{"compound": "barium platinum oxide (BaPtO3)", "space_group": "Cmcm", "method": "PET-OMat-S+D3(BJ) (machine-learned potential)", "average volume per atom [Å3/atom]": 13.9}
{"compound": "Pb2SeS", "space_group": "C2/m", "method": "PET-OMat-S (machine-learned potential)", "average volume per atom [Å3/atom]": 28.5}